First-principles data

low-density amorphous structure of InGaZnO4 at 4.75 grams per cubic centimetre, O atom (neighbours In at 2.11 Å (which has 5 O), In at 2.14 Å (5 O), In at 2.26 Å (5 O)), pristine structure from quench run 1, 1 eV line broadening, absolute energy scale set by the measured peak of ZnO | LAK with a full core hole on r²SCAN geometries (remark: not checked against measurements; a learned potential made the glass) | O K-edge absorption cross section at the 1st of 2 peaks 1.07 Mb | O K-edge XANES peak height (absolute cross section, 2nd of 2 peaks) 0.66 Mb